Computed values

Q: What does rev-vdW-DF2 give for ZrBi in Cmcm?
A: The formation energy is -0.42 eV/atom.

Q: What does HSE06+D3 give for Bi3SbTe6 in R-3m?
A: The calculated Eg (direct) is 0.46 eV, the calculated density is 7.92 g/cm3 and the E_compound − E_competing phases is 2 meV per atom.

Q: What does r2SCAN give for CdAlSbTe in R3m (temperature: 300, grain: 2)?
A: The phonon thermal conductivity κph in the direction where it is highest, from the Boltzmann equation with r2SCAN at room temperature is 9.84 W/m·K, the isotope-pure κph at room temperature, averaged over directions (BTE, r2SCAN) is 9.10 W/m·K, the τ_4ph⁻¹/τ_tot⁻¹ for heat-carrying modes (r2SCAN-BTE, T = 300 K) is 19.6 %, the phonon MFP at 50% of cumulative κL at room temperature from the Boltzmann transport equation with r2SCAN is 62.6 nm, the BTE-calculated LTC along the a axis at room temperature using r2SCAN is 9.84 W/m·K and the component of the lattice thermal conductivity tensor along b at room temperature (DFT-r2SCAN, BTE) is 9.84 W/m·K.

Task: estimate the r2SCAN result for Ba2TaN3 in C2/c.
Answer: magnetic moment per atom 0.00 μB/atom

Task: estimate the r2SCAN result for Sn2Te3 in R-3m.
Answer: incompressibility 24 GPa

Task: estimate the HSE06+D3 result for ordered ZnTe0.5Se0.5 in R3m.
Answer: static dielectric constant ε0 9.3

Task: estimate the r2SCAN result for Tm2FeCo2 in Immm.
Answer: formation energy -0.17 eV/atom

Task: estimate the r2SCAN result for ScIrO4 in P2/c.
Answer: G 74 GPa and Young's modulus 198 GPa